Calculated properties

crystal; case; functional; remark; ET,vert(0→-1) − EV(Si₀.₅Ge₀.₅) [eV]; reorganisation energy released in charge state -1 after vertical charge transition from 0 [eV]; ET,vert(-1→0) − EV(Si₀.₅Ge₀.₅) [eV]; reorganisation energy released in charge state 0 after vertical charge transition from -1 [eV]; configuration coordinate displacement ΔQ for the 0/-1 transition [amu^½ Å]
Ge vacancy near the SiO₂/strained Si₀.₅Ge₀.₅(001) interface (in-plane lattice parameter of Si); at a depth of 3.3 Å in the Si₀.₅Ge₀.₅ from interface 2, with 2 Ge + 2 Si as nearest neighbors; HSE06 hybrid DFT; "one site in one model; a nearby site is lower; a lower state of another sort isn't counted; not converged with the cell's size; this method missed its lab check"; 0.30; 0.21; -0.04; 0.12; 3.2